wurtzite CdS(10$\bar{1}$0) surface, 14.6 Å thick film by DFT (PBE) -> surface energy 0.3 J/m2
AlB$_2$Ga$_2$P$_5$(11$\bar{2}$0) surface (R3m), 7.2 Å thick film by PBE+D3(BJ) (remark: doubtful: it includes the strain energy of another functional's geometry) -> surface energy 0.9 J/m2
SeTe$_{11}$(001) surface (C2), 11.8 Å thick film by revPBE (remark: doubtful: it includes the strain energy of another functional's geometry) -> surface energy 0.3 J/m2
rock-salt ClNa(110) surface, 21.8 Å thick film by PBE+D4 (remark: doubtful: it includes the strain energy of another functional's geometry) -> surface energy 0.4 J/m2; vs experimental value: ClNa (Fm-3m): surface energy = 0.3 J/m² (single crystal)
Al$_2$As$_3$In$_2$P(010) surface (Cm), 8.2 Å thick film by DFT-LDA -> surface energy 0.7 J/m2
C$_2$Ru(100) surface (Pmmn), 3.8 Å thick film by DFT (PBEsol) -> surface energy 3.5 J/m2
Co$_2$NbSb$_2$Sc(11$\bar{2}$0) surface (R3m), 4.2 Å thick film by MACE-MPA-0 (machine-learned potential) -> surface energy 1.4 J/m2
zinc-blende CdSe(110) surface, 8.8 Å thick film by PET-OMat-S+D3(BJ) (machine-learned potential) -> surface energy 0.4 J/m2
tetragonal AgGaS$_2$(110) surface, 14.0 Å thick film by r²SCAN+D4 -> surface energy 0.6 J/m2
Ti3O5 (Cmcm), (001) surface, 9.7 Å film by DFT (PBE) (remark: doubtful: it includes the strain energy of another functional's geometry) -> surface energy 0.9 J/m2
ordered In$_{0.2}$Al$_{0.8}$P(11$\bar{2}$0) surface (R3m), 3.9 Å thick film by PET-OMAD-S+D3(BJ) (machine-learned potential) -> surface energy 1.0 J/m2
YSc4N5 (C2/m), (100) surface, 9.3 Å film by DFT (PBE) (remark: doubtful: it includes the strain energy of another functional's geometry) -> surface energy 2.9 J/m2